First-principles data

Calculations on MgZrCl6 in P-31c with HSE yield a calculated band gap of 4.96 eV. Calculations on a Bi2Re2O9(100) slab in Pbcn, no. 60 with r²SCAN yield an adsorption energy of whole H2 in r2SCAN of -0.15 eV. With r²SCAN, we obtain for BaNi2(AsO4)2 in R-3 a calculated band gap of 3.02 eV. With r²SCAN, we obtain for Nb4Mo2C5 in C2/m, no. 12 a shear modulus of 154 GPa and a Young's modulus of 383 GPa. With r²SCAN, we obtain for a TbCoSi3(100) slab in I4mm, no. 107 (no spin) a surface energy of 1.36 J/m². With HSE, we obtain for CaZn(NH2)2F2 in Cmcm, no. 63 a magnetic moment of 0.00 μB per atom. Calculations on Ge2MoO6 in C2/c with r2SCAN+U (on a learned potential's structures, which DFT didn't relax again where its forces were small, with any size correction from that potential's own relaxations) (remark: here with no correction for the supercell's size) yield a migration barrier for interstitial H in all three directions of 0.74 eV. With r²SCAN, we obtain for Ta3C2As2 in P-3m1 a calculated band gap of 0.00 eV. With rev-vdW-DF2, we obtain for K2SeS4 in P21212, no. 18 a calculated least direct gap of 1.35 eV. Calculations on Lu2C in P-3m1, no. 164 with r2SCAN+D4 (remark: the magnetic order is undecided) yield a largest atomic moment of 0.02 μB, a magnetisation of 0.05 T and a size of the spin polarisation at Fermi level of 47 %. With r²SCAN, we obtain for AgTa4S8 in P63/mmc, no. 194 a calculated band gap of 0.00 eV. With r²SCAN, we obtain for Zr8Ni9Sn8 in F-43m, no. 216 a formation energy of -0.69 eV per atom. Calculations on Ni2CuP2 in Cmcm, no. 63 with r²SCAN yield a bulk modulus of 145 GPa. Calculations on KTl6MoP8O16F16 in C2/m, no. 12 with r2SCAN+rVV10 yield a density of 4.69 g/cm³, an energy above competing phases of 143 meV/atom and a cohesive energy of 4.53 eV/atom. With r2SCAN+D4, we obtain for BiAl2O3F3 in Pnma, no. 62 a bulk modulus of 64 GPa. Calculations on a Tl3PmCl6(10-3) slab in P21/c, no. 14 with r2SCAN+rVV10 yield a surface energy of 0.27 J/m². With r²SCAN, we obtain for Li3LaPt2In2 in R-3m, no. 166 a density of 8.05 g/cm³, a cohesive energy of 3.81 eV/atom and a states at Fermi level of 0.529 per eV per atom. With r2SCAN+rVV10, we obtain for SnSeS in Pnma, no. 62 a magnetic moment of 0.00 μB per atom. With r2SCAN+U, we obtain for a neutral O vacancy in Li3Ni2Al3O8 in C2/m, no. 12 (O-rich) a formation energy of 6.02 eV. Calculations on ZnBeGe2N4 in I-4 with the study of doping limits (r2SCAN, against HSE06's band edges) yield a p-type doping limit above the valence-band top of 1.41 eV and a n-type doping limit below the conduction-band bottom of 0.71 eV. Calculations on BaLaCu4 in P6/mmm, no. 191 with r²SCAN yield a bulk modulus of 54 GPa. Calculations on BiPS4 (bismuth tetrathiophosphate) in Ibca, no. 73 with r2SCAN+rVV10 yield a magnetic moment of 0.00 μB per atom. Calculations on MgZr3C2N2 in I4/mmm, no. 139 with r²SCAN yield a volume of 12.3 Å³ per atom. With r²SCAN, we obtain for Rb2NaLiCa4I12 in C2/m, no. 12 (remark: with most of the surface rearranged) a share of the equilibrium shape on its main form of face of 80 % and an elongation of the equilibrium shape of 1.04.